| Formula | Space group | Case | Theory | Result |
|---|---|---|---|---|
| GeZrTi$_{2}$O$_{8}$ | P422 | - | DFT (r2SCAN) | ρ$_{calc}$ 5.397 g/cm³; average nearest-neighbor distance 1.922 angstrom; lattice parameter a 4.967 angstrom; c 4.835 angstrom; average distance from the Ge site to its 8 nearest neighbors 2.095 angstrom |
| Cd$_{3}$Mn$_{9}$CN$_{2}$ | P$\bar{3}$m1 | - | DFT (r2SCAN) | ρ$_{calc}$ 7.165 g/cm³; average nearest-neighbor distance 2.195 angstrom; lattice parameter a 5.754 angstrom; c 7.045 angstrom; average distance from the Mn site to its 2 nearest neighbors 2.034 angstrom |
| Ga4B3N7 | R3 | - | hybrid DFT (HSE06) | ρ$_{calc}$ 5.588 g/cm³; average nearest-neighbor distance 1.673 angstrom; lattice parameter a 7.700 angstrom; c 7.107 angstrom; d$_{avg}$ (N site to first-shell neighbours) 1.654 angstrom |
| In$_{2}$ScKBr$_{6}$ | R3 | R3-ordered, unlike-pair fraction 80% | hybrid DFT (HSE06) | ρ$_{calc}$ 3.527 g/cm³; average nearest-neighbor distance 2.846 angstrom; lattice parameter a 7.985 angstrom; c 40.57 angstrom |
| Mn$_{3}$CrRe$_{2}$ | R$\bar{3}$m | - | DFT (PBEsol) | ρ$_{calc}$ 13.91 g/cm³; average nearest-neighbor distance 2.442 angstrom; lattice parameter a 4.651 angstrom; c 11.26 angstrom; average distance from the Re site to its 16 nearest neighbors 2.747 angstrom |
| Ni$_{6}$CoFe | P4/mmm | - | DFT (PBEsol) | ρ$_{calc}$ 9.231 g/cm³; average nearest-neighbor distance 2.452 angstrom; lattice parameter a 4.921 angstrom; c 3.468 angstrom; average distance from the Co site to its 12 nearest neighbors 2.453 angstrom |
| thallium bismuth sulfide (TlBiS$_{2}$) | R3m | - | DFT (PBEsol) | ρ$_{calc}$ 7.504 g/cm³; average nearest-neighbor distance 2.877 angstrom; lattice parameter a 4.036 angstrom; c 22.47 angstrom; average distance from the Tl site to its 6 nearest neighbors 3.171 angstrom |
| CoIrNb | P6$_{3}$/mmc | - | DFT (r2SCAN) | ρ$_{calc}$ 13.79 g/cm³; average nearest-neighbor distance 2.519 angstrom; lattice parameter a 4.232 angstrom; c 5.345 angstrom; average distance from the Ir site to its 14 nearest neighbors 2.769 angstrom |
| C$_{6}$H$_{4}$BClF$_{3}$AsO$_{2}$ | C2/c | - | r2SCAN+D3(BJ) | ρ$_{calc}$ 1.959 g/cm³; average nearest-neighbor distance 1.261 angstrom; lattice parameter a 23.49 angstrom; cell length b 8.719 angstrom; c 9.485 angstrom; lattice parameter β (conventional cell) 92.03 degrees |
| NbSrPO$_{2}$ | P4/mmm | - | DFT (r2SCAN) | ρ$_{calc}$ 4.866 g/cm³; average nearest-neighbor distance 2.299 angstrom; lattice parameter a 4.075 angstrom; c 5.005 angstrom; average distance from the P site to its 2 nearest neighbors 2.502 angstrom |
| Ni3Cd | I4/mmm | - | DFT (PBEsol) | ρ$_{calc}$ 9.668 g/cm³; average nearest-neighbor distance 2.591 angstrom; lattice parameter a 3.683 angstrom; c 14.61 angstrom; average distance from the Cd site to its 12 nearest neighbors 2.597 angstrom |
| Co$_{3}$RuW$_{2}$ | R$\bar{3}$m | - | DFT (r2SCAN) | ρ$_{calc}$ 13.87 g/cm³; average nearest-neighbor distance 2.497 angstrom; lattice parameter a 4.694 angstrom; c 12.15 angstrom; average distance from the W site to its 16 nearest neighbors 2.838 angstrom |